Calculated properties

Task: estimate the rev-vdW-DF2 result for the surface reaction CHNH<sub>2</sub>_ads → CHNH_ads + H_ads on NiSi(111), Ni/Si termination (remark: this method missed its lab check).
Answer: reaction barrier measured from the adsorbed reactant 1.00 eV

Q: What does r²SCAN+rVV10//rev-vdW-DF2 give for the reaction SiH3Cl* → SiH3* + Cl* on Si-terminated TiSi(210) (axes b < c < a) (remark: the same calculation in rev-vdW-DF2 missed its lab check)?
A: The reaction barrier measured from the adsorbed reactant is 0.06 eV and the transition-state energy relative to the gas-phase reactant is -1.41 eV.

Q: What does optB88-vdW//rev-vdW-DF2 give for the reaction CH3NC(CH3)O* → CH3C(O)NCH2* + H* on Ni(111) (remark: the same calculation in rev-vdW-DF2 missed its lab check)?
A: The reaction barrier measured from the adsorbed reactant is 0.81 eV.

Task: estimate the RPBE//rev-vdW-DF2 result for the reaction Mo(acac)3* → Mo(CH3C(O)CC(CH3)O)(acac)2* + H* on Mo(110) (acac: acetylacetonate).
Answer: reaction barrier measured from the adsorbed reactant 0.63 eV and transition-state energy relative to the gas-phase reactant -1.36 eV

Task: estimate the RPBE//rev-vdW-DF2 result for the reaction Ru(Me-amd)2(CO)* → Ru(Me-amd)(CO)* + Me-amd* on Ru(10-11) (Me-amd: N,N'-dimethylacetamidinate).
Answer: reaction barrier measured from the adsorbed reactant 0.41 eV

Q: What does optB88-vdW//rev-vdW-DF2 give for the reaction CHNC* → CH* + CN* on Ir(111) (remark: the same calculation in rev-vdW-DF2 missed its lab check)?
A: The reaction barrier measured from the adsorbed reactant is 0.82 eV.

Q: What does rev-vdW-DF2 give for the reaction CCHCHCHCCH2CH2CHO* → CCHCHCHCCH2CH2CO* + H* on Rh(111) (remark: this method missed its lab check)?
A: The reaction barrier measured from the adsorbed reactant is 0.15 eV.

Q: What does optB88-vdW//rev-vdW-DF2 give for the reaction Ta(N(CH3)2)5(NH3)* → Ta(N(CH3)2)5* + NH3* on N-terminated ε-TaN(10-11) (remark: the same calculation in rev-vdW-DF2 missed its lab check)?
A: The reaction barrier measured from the adsorbed reactant is 0.05 eV.

Q: What does optB88-vdW//rev-vdW-DF2 give for the reaction RhCp(CO)2* → Rh(cyclo[CCHCHCHCH])(CO)2* + H* on Al/Rh-terminated RhAl(110) (remark: the same calculation in rev-vdW-DF2 missed its lab check)?
A: The reaction barrier measured from the adsorbed reactant is 0.88 eV and the transition-state energy relative to the gas-phase reactant is -1.70 eV.

Task: estimate the RPBE//rev-vdW-DF2 result for the reaction N2* → 2 N* on Si-terminated CoSi2(111) (remark: the surface itself rearranges; a much lower path may exist).
Answer: reaction barrier measured from the adsorbed reactant 2.96 eV and transition-state energy relative to the gas-phase reactant 3.00 eV

Q: What does rev-vdW-DF2 give for the reaction vtms* → Si(CH3)2(CHCH2)* + CH3* on Cu(111) (vtms: vinyltrimethylsilane, SiC5H12) (remark: this method missed its lab check)?
A: The reaction barrier measured from the adsorbed reactant is 1.42 eV and the transition-state energy relative to the gas-phase reactant is 0.82 eV.

Q: What does r²SCAN+rVV10//rev-vdW-DF2 give for the surface reaction SiH<sub>2</sub>F<sub>2</sub>* → SiH<sub>2</sub>F* + F* on the Si-terminated MnP-type RhSi(011) surface (axes b < a < c) (remark: the same calculation in rev-vdW-DF2 missed its lab check; further bonds break past the saddle)?
A: The reaction barrier measured from the adsorbed reactant is 0.35 eV and the transition-state energy relative to the gas-phase reactant is -0.32 eV.

Q: What does RPBE//rev-vdW-DF2 give for the dissociation step *COH → *OH + *C on the Si-terminated (10-12) facet of TaSi<sub>2</sub>?
A: The reaction barrier measured from the adsorbed reactant is 0.69 eV.

Q: What does optB88-vdW//rev-vdW-DF2 give for the surface reaction NCH<sub>2</sub>CH<sub>2</sub>N_ads → NCH<sub>2</sub>CHN_ads + H_ads on NiAl(110), Al/Ni termination (remark: the same calculation in rev-vdW-DF2 missed its lab check)?
A: The reaction barrier measured from the adsorbed reactant is 0.98 eV.

Q: What does r²SCAN+rVV10//rev-vdW-DF2 give for the reaction W(OH)* → W* + OH* on Si-terminated tetragonal WSi2(112) (remark: the same calculation in rev-vdW-DF2 missed its lab check)?
A: The reaction barrier measured from the adsorbed reactant is 2.01 eV.

Task: estimate the r²SCAN+rVV10//rev-vdW-DF2 result for CH<sub>3</sub>CH(CH<sub>3</sub>)NC(CH<sub>3</sub>)NC(CH<sub>3</sub>)CH<sub>3</sub>(ads) → CH<sub>3</sub>CH(CH<sub>3</sub>)NC(CH<sub>3</sub>)NC(CH<sub>2</sub>)CH<sub>3</sub>(ads) + H(ads) on Ni-terminated δ-Ni<sub>2</sub>Si(100) (axes b < a < c) (remark: the same calculation in rev-vdW-DF2 missed its lab check).
Answer: reaction barrier measured from the adsorbed reactant 0.59 eV and transition-state energy relative to the gas-phase reactant -2.21 eV